DFT results

1. orthorhombic silicon diarsenide: r²SCAN+rVV10 frequency of the highest optical mode at q = 0 neglecting LO–TO splitting 445 cm^-1, position of the strongest IR band 378 cm^-1, fraction of the total IR intensity in the strongest line 41 %, IR intensity of the strongest mode 124 km/mol per formula unit, total IR intensity per unit volume 4.31 km/mol per Å³
2. LaCr3O6 [C2/m]: r²SCAN+U (remark: the crystal is unstable) energy released on reaction with ice 0.70 eV per molecule
3. Hg2GeSiP4 [I-4, #82]: HSE volume per atom 21.7 Å³/atom
4. CsNaGa2Sb8 [Pmn21]: r²SCAN+rVV10 ΔEf -0.26 eV/atom
5. Cu6HfTaTe7I [R3m, #160]: r²SCAN modulus of rigidity (G) 21 GPa, tensile modulus 50 GPa
6. Sm6Ni20As13 [P-6, #174]: r²SCAN+rVV10 bulk elastic modulus 151 GPa
7. KLa2CuO4 [P-3m1]: r²SCAN+U modulus of rigidity (G) 30 GPa, tensile modulus 80 GPa
8. KY2CuO4 [P-3m1, #164]: r²SCAN modulus of rigidity (G) 42 GPa, tensile modulus 111 GPa
9. Sc6Fe16Ga7Ge [Fm-3m, #225]: r²SCAN, at 300 K with vibrations mean atomic volume at room temperature (r²SCAN, lattice vibrations included) 14.95 Å³/atom
10. tantalum phosphide(10-11) slab [P-6m2, #187]: r²SCAN surface formation energy 2.40 J m-2
11. molybdenum dioxide [Fm-3m, #225]: r²SCAN+U largest atomic magnetic moment 1.32 μB, net magnetization 0.77 T, magnetic energy difference ΔE = E_other − EFM (lowest-energy other order) 25 meV per magnetic atom
12. BeSiS3(110) slab [C2221, #20]: r²SCAN surface formation energy 0.29 J m-2